DFT results

- monoclinic HfO2, calcium–vacancy defect pair (Ca_Hf–V_O), charge -2, on the O site with 3 Hf at 2.04 to 2.14 Å, atom: Ca with 6 O at 2.20 to 2.46 Å, part of the defect: r²SCAN ΔSCF (remark: such values missed their lab check, which had only other elements) Ca 2p BE shift referenced to the calcium-on-hafnium defect with charge -2 -0.27 eV, initial-state contribution to the Ca 2p core-level shift relative to substitutional Ca on the Hf site in charge state -2 0.31 eV, final-state relaxation contribution to the Ca 2p BE shift (reference: Ca on the Hf sublattice at charge -2) -0.58 eV